Computed values

Q: What does HSE06 give for Na₆TlSb₄ [C2/c]?
A: The calculated band gap is 0.00 eV.